{"formula": "B1 ErS", "xc": "r2SCAN", "remark": "not the ground state", "net magnetic moment [μB/atom]": 1.2}
{"formula": "orthorhombic GeS", "sg": "Pnma", "case": "(100) plane strained biaxially by +2.4%, remaining dimensions unchanged", "xc": "HSE06@PBE", "calculated band gap [eV]": 2.0, "lab value": "unstrained GeS (Pnma): band gap = 1.8 eV (300 K)"}